We ran r2SCAN on a (110)-oriented surface of chalcopyrite As2CdSi and found that its ionization energy is 5.4 eV.

When the (0001) surface of BaAl2Si2O8 (P-3) is calculated with r2SCAN, the ionization energy is 5.0 eV.

When a (010)-oriented surface of GaS3Sb (Cmc21) is calculated with r2SCAN+rVV10, the ionization energy is 5.9 eV.

We ran r2SCAN on a (010)-oriented surface of Ba4InO8Ta (Cmmm) and found that its ionization energy is 3.6 eV.

When the (0001) surface of PdAs2O6 (P-31m) is calculated with r2SCAN, the ionization energy is 5.9 eV.

When the (100) surface of Gd3SbO3 (C2/m) is calculated with r2SCAN, the ionization energy is 2.4 eV.

We ran r2SCAN+rVV10 on a (010)-oriented surface of Ag4BaTe3 (Cmcm) and found that its ionization energy is 4.0 eV.

When a (001)-oriented surface of CrCs2O4 (Pnma) (spin-restricted) is calculated with r2SCAN, the ionization energy is 5.4 eV.

We ran r2SCAN+rVV10 on a (102)-oriented surface of BeCd3Te4 (I-42m) and found that its ionization energy is 5.5 eV.

When a (10-1)-oriented surface of Na3O4Sb (P2/c) is calculated with r2SCAN, the ionization energy is 5.4 eV.

When a (100)-oriented surface of NbO5V (Pnma) is calculated with r2SCAN+rVV10, the ionization energy is 8.6 eV.

When a (10-14)-oriented surface of DyO2Rb (R-3m) is calculated with r2SCAN (remark: 4f levels left out), the ionization energy is 3.7 eV.

When a (11-20)-oriented surface of Br6K4Mn (R-3c) is calculated with r2SCAN, the ionization energy is 5.2 eV.

We ran r2SCAN+U on a (10-14)-oriented surface of B2FeInO6 (R-3) and found that its ionization energy is 7.1 eV.

We ran r2SCAN on a (131)-oriented surface of Ca5MnO6 (C2/m) and found that its ionization energy is 3.0 eV.

We ran r2SCAN on a (001)-oriented surface of InSbSe (Pnma) and found that its ionization energy is 5.7 eV.

We ran r2SCAN on a (10-11)-oriented surface of As2CaMg2 (P-3m1) and found that its ionization energy is 4.0 eV.

We ran r2SCAN on a (010)-oriented surface of BaF5La (C2/c) and found that its ionization energy is 7.4 eV.

We ran r2SCAN on the (100) surface of Gd2Si2O7 (Pnma) and found that its ionization energy is 7.4 eV.

We ran r2SCAN on the (110) surface of BeGeAs2 (I-42d) and found that its ionization energy is 5.2 eV.

When a (100)-oriented surface of Ge2Na4Te5 (P-1) is calculated with r2SCAN, the ionization energy is 4.7 eV.

We ran r2SCAN on a (011)-oriented surface of N6Sr (Fddd) and found that its ionization energy is 6.5 eV.

We ran r2SCAN+rVV10 on a (100)-oriented surface of BeHg3Te4 (P-43m) and found that its ionization energy is 5.2 eV.

We ran r2SCAN on the (01-12) surface of Sc2V4O9 (P-3c1) and found that its ionization energy is 3.6 eV.

When the (0001) surface of Sb2Se2S (R-3m) is calculated with r2SCAN+D4, the ionization energy is 5.4 eV.

When the (001) surface of scheelite-type YVO4 (I41/a) is calculated with r2SCAN+rVV10, the ionization energy is 7.6 eV.

When the (100) surface of CaCu2O2 (P41212) is calculated with r2SCAN, the ionization energy is 3.7 eV.

We ran r2SCAN on the (100) surface of La2MgO4 (Cmce) and found that its ionization energy is 5.5 eV.

We ran r2SCAN+rVV10 on the (010) surface of RbZnScTe3 (Cmcm) and found that its ionization energy is 2.8 eV.

When a (211)-oriented surface of cubic perovskite BaO3Ti is calculated with r2SCAN, the ionization energy is 6.2 eV.

When a (001)-oriented surface of BaO4Y2 (Pnma) is calculated with r2SCAN, the ionization energy is 4.9 eV.

We ran r2SCAN+D4 on a (0001)-oriented surface of As2SeTe2 (R-3m) and found that its ionization energy is 5.0 eV.